DFT results

With vdW-DF-C09, we obtain for Bi₂NiAu [P3̄m1] a ΘD (elastic) of 175.1 K. With PBEsol, we obtain for WHfC₂ [P4/mmm] a ΘD (elastic) of 566.9 K. Calculations on C49 HfSi₂ [Cmcm] with MACE-MPA-0 (machine-learned potential) yield a ΘD (elastic) of 485.1 K. With PET-OMat-S (machine-learned potential), we obtain for AlPt [R3̄m] a ΘD (elastic) of 234.1 K. With PBE, we obtain for In2GaAlO6 [R3] a ΘD (elastic) of 525.0 K. Calculations on GeWO₅ [Amm2] with PET-OMat-S (machine-learned potential) yield a ΘD (elastic) of 505.1 K. With PET-OMat-S (machine-learned potential), we obtain for MnAuSb [I4̄m2] a ΘD (elastic) of 118.1 K. With PET-OMAD-S (machine-learned potential), we obtain for Ga₄B₃P₇ [Cm] a ΘD (elastic) of 558.5 K.